DFT results

Task: estimate the WC result for GaTlF6 (R-3).
Answer: mean atomic volume 13.1 Å³/atom

Task: estimate the PBEsol result for lithium phosphate (Li3PO4) (I-42m).
Answer: CBM effective mass 0.62 m0